According to r²SCAN, orthorhombic Cs<sub>2</sub>H<sub>2</sub>FCl<sub>3</sub> (space group Fmm2) (+1.2% strain applied along the [100] axis) has a maximum distance from Cs to its first-shell neighbors of 3.551 Å and a ⟨ε<sub>⊥</sub>⟩ of -0.325 %.

At the r²SCAN level, monoclinic Cs<sub>5</sub>H<sub>3</sub>F<sub>2</sub> (space group C2/m) (under biaxial strain of +2.4% in the (001) plane) shows a maximum distance from Cs to its first-shell neighbors of 3.202 Å and an ε<sub>zz</sub> (z normal to the (001) plane) of -1.638 %.

At the HSE06 level, orthorhombic Cs<sub>2</sub>Cu<sub>2</sub>Cl<sub>2</sub>IBr (space group Amm2) shows a maximum distance from Cs to its first-shell neighbors of 3.518 Å.

According to r²SCAN, Cs3RbLi2P2 (space group Pm) (+1.5% uniaxial strain along [100]) has a maximum distance from Cs to its first-shell neighbors of 4.499 Å and a ⟨ε<sub>⊥</sub>⟩ of -0.595 %.